Computed values

When aluminum (space group R-3m, no. 166) (under an applied pressure of 5 GPa) is calculated with SevenNet-0 (machine-learned potential), the enthalpy relative to the bcc structure is -52.16 meV/atom.
We ran r2SCAN+D3(BJ) on argon (space group Fm-3m, no. 225) (under an applied pressure of 2 GPa) and found that its enthalpy relative to the bcc structure is -11.67 meV/atom.